WO₂ (tungsten dioxide) [Pbcn, orthorhombic] by DFT-r2SCAN → density 10.97 g/cm³, cohesive energy 6.60 eV/atom, states at Fermi level 0.169 per eV per atom [experimental value: WO2 (P21/c): density = 10.8 g/cm³; WO2 (monoclinic, P21/c): cohesive energy = 6.6854 eV per atom (0 K)]